First-principles data

Within GGA-PBEsol, Au2Co5FeN2 (I4/mmm) is found to have a magnetic moment of 0.93 Bohr magnetons per atom.
Within HISS, the (100) surface of Ti2Pd2Ag (P4/mbm) (11.1 Å film) is found to have a density of states within about 0.2 eV of the Fermi energy of 0.588 states/eV per atom.
P2Ti2W (P4/mbm) was studied in GGA-PBEsol, where its elastic constant C33 equals 284.3 GPa, its elastic constant C44 equals 129.7 GPa, its VRH Poisson's ratio equals 0.263, its longitudinal sound speed in the polycrystalline material equals 6.497 km s⁻¹, its aggregate shear-wave velocity VS equals 3.682 km s⁻¹ and its Debye temperature from elastic constants equals 508.6 K.
A neutral S-site vacancy in BrH3S (R3m) (35-atom cell) was studied in r2SCAN+D3(BJ), where its avg. 1NN radial relaxation around the defect (+ outward, − inward) equals -0.305 Å and its maximum change in position of a host atom equals 1.535 Å.
Within MN12-SX, KYRuH6 (F-43m) is found to have a calculated widest gap in the density of states around EF of 4.076 eV and a calculated gap between the highest occupied and lowest unoccupied levels of 4.076 eV.
Within SCAN+rVV10, InSbSe4 (P2/m) is found to have a density of states within about 0.4 eV of the Fermi energy of 0.442 states/eV per atom.
Within HSE, a neutral Sb antisite on the Zn site in Cs2K2Sb2Zn (R-3m) (28-atom cell) is found to have a calculated widest gap in the density of states around EF of 0.867 eV, a calculated gap between the highest occupied and lowest unoccupied levels of 0.867 eV, a cell spin magnetic moment of 1 Bohr magnetons and a largest local magnetic moment (spin contribution) of 0.244 Bohr magnetons.
Within r2SCAN+D3(BJ), a neutral Se-site vacancy (site 2 of 5) in Hf4Se10Sn (C2/m) (30-atom cell, from the pure elements) is found to have an E_f of 2.69 eV.
BrCsO3(11-20) (R3m) (9.7 Å film) was studied in HSE, where its ionization energy equals 7.41 eV.
Al2OZr3(0 0 1) (P4132) (7.3 Å film) was studied in optPBE-vdW, where its density of states within about 0.2 eV of the Fermi energy equals 0.724 states/eV per atom.
Within GGA-PBEsol, a neutral Au antisite on the In site in Au3Cu2In3Pd (P-62m) (27-atom cell, from the pure elements) is found to have an E_f of 0.07 eV.
Ga replacing Pd in BaCl4Pd (Pbcn) (1 in 4) was studied in rVV10 (remark: doubtful: it includes the strain energy of another functional's geometry), where its substitution energy E_sub equals -0.46 eV.